DFT results

graphite(0001) surface, one impact of a neutral 66 eV Ar atom, incident along the normal, on a line that passes 0.70 Å from C at the top and 0.72 Å from C at the top, slab at 0 K by r2SCAN molecular dynamics (remark: one trajectory, not a mean) → greatest depth of the Ar (below the host's highest atom, negative above it) 2.63 Å, closest approach of the projectile to any C atom 1.33 Å, greatest recoil energy of any of the slab's C atoms 11.51 eV
Si(100)-(2×1), with one Br on each dimer atom, one impact of a neutral 50 eV Ar atom, incident along the normal, aimed at a point 0.1 Å from the highest atom, which is Br, on a line that passes 0.10 Å from Br 2.1 Å above the top and 0.70 Å from Si at the top, slab at 0 K by r2SCAN molecular dynamics (remark: one trajectory, not a mean) → greatest depth of the Ar (below the host's highest atom, negative above it) -3.27 Å, closest approach of the projectile to any Br atom 1.35 Å, greatest recoil energy of any of the slab's Si atoms 16.74 eV, greatest recoil energy of any of the slab's Br atoms 33.93 eV